Computed values

At the r²SCAN+U level, FeCrVO7 [P6_3, hexagonal] shows a magnetic moment of 0.00 μB/atom.

According to r2SCAN, WCrB4 [P6/mmm, hexagonal] has a magnetic moment of 0.00 μB/atom.

At the PBE level, Na2IrSi3 [P63/mmc] shows a magnetic moment of 0.00 μB/atom.

At the r2SCAN level, KLaO2 [P6_3/mmc, hexagonal] shows a magnetic moment of 0.00 μB/atom.